{"formula": "CuPd(110) deposited on δ-MoN-structured MoN(10−10)", "xc": "r2SCAN+rVV10", "reversible work per unit area to separate the interface into two free surfaces [J m⁻²]": 2.49, "work of adhesion W_ad (at most 2γ_metal) [J m⁻²]": 2.49, "Young–Dupré contact angle [°]": 74, "metal–substrate distance [Å]": 1.84}
{"formula": "HfSe3(001) covered by SnO2(100)", "xc": "r2SCAN+rVV10", "work per unit area to separate the interface into two free surfaces [J m⁻²]": 0.28, "smallest cross-interface atomic separation [Å]": 3.15, "interface dipole potential step ΔV [eV]": 0.51}
{"formula": "CaO2H2(0001) covered by BaS(100)", "xc": "r2SCAN+rVV10", "work per unit area to separate the interface into two free surfaces [J m⁻²]": 0.61, "smallest cross-interface atomic separation [Å]": 2.12, "interface dipole potential step ΔV [eV]": 1.46}
{"formula": "BeTe(110) covered by ScGe(010)", "xc": "r2SCAN+rVV10", "remark": "this method failed a lab check: work of separation", "work per unit area to separate the interface into two free surfaces [J m⁻²]": 0.87}
{"formula": "YFeO3(110) covered by rhombohedral Al2O3(01-12)", "xc": "r2SCAN+rVV10", "work per unit area to separate the interface into two free surfaces [J m⁻²]": 2.20, "smallest cross-interface atomic separation [Å]": 1.80, "interface dipole potential step ΔV [eV]": 1.65}
{"formula": "Sr2Ge(001) covered by PdAs2(111)", "xc": "r2SCAN+rVV10", "remark": "this method failed a lab check: work of separation", "work per unit area to separate the interface into two free surfaces [J m⁻²]": 1.91}
{"formula": "PbZrO3(001) covered by Fe3Si(110)", "xc": "r2SCAN+rVV10", "remark": "this method failed a lab check: work of separation", "work per unit area to separate the interface into two free surfaces [J m⁻²]": 1.53}
{"formula": "AuSn(10-11) covered by ScSi(111)", "xc": "r2SCAN+rVV10", "work per unit area to separate the interface into two free surfaces [J m⁻²]": 1.88, "smallest cross-interface atomic separation [Å]": 2.36, "work function difference (ScSi minus AuSn) [eV]": -0.54}
{"formula": "Be(0001) deposited on zinc blende-structured BP(110)", "xc": "r2SCAN+rVV10", "remark": "this method failed its lab check", "reversible work per unit area to separate the interface into two free surfaces [J m⁻²]": 1.91, "work of adhesion W_ad (at most 2γ_metal) [J m⁻²]": 1.91, "Young–Dupré contact angle [°]": 92}
{"formula": "F-43m NiMnSb(100) on Fm-3m LaTe(100)", "xc": "r2SCAN+rVV10", "work per unit area to separate the interface into two free surfaces [J m⁻²]": 2.03, "smallest cross-interface atomic separation [Å]": 2.23, "work function difference (NiMnSb minus LaTe) [eV]": 1.00}
{"formula": "TiO2(110) (P42/mnm) covered by VN(100)", "xc": "r2SCAN+rVV10", "remark": "this method failed a lab check: work of separation", "work per unit area to separate the interface into two free surfaces [J m⁻²]": 1.01}
{"formula": "LaYO3(100) covered by Ag2SeO4(011)", "xc": "r2SCAN+rVV10", "work per unit area to separate the interface into two free surfaces [J m⁻²]": 1.24, "smallest cross-interface atomic separation [Å]": 2.12, "interface dipole potential step ΔV [eV]": 0.22}